DFT results

1. hexagonal GaN, germanium on the gallium site next to manganese on the gallium site ($\mathrm{Ge_{Ga}}$–$\mathrm{Mn_{Ga}}$), charge 0, spin 5/2, about C1 symmetry, nucleus: Mn with 4 N at 2.06 to 2.11 Å, part of the defect and with the most spin: r²SCAN on HSE06 geometries (remark: transition-metal guests' couplings missed their lab check; the orbital term is left out, and may be large) ⁵⁵Mn isotropic hyperfine coupling constant -73.9 MHz, axial hyperfine constant b(⁵⁵Mn) (A∥ = A$_{iso}$ + 2b) -0.93 MHz